First-principles data

formula	space group	theory	volume per atom [Å³/atom]
Mn4IrPt3	I4/mmm, #139	PBE	14.3
NaSbTe2	R-3m, #166	r2SCAN	31.7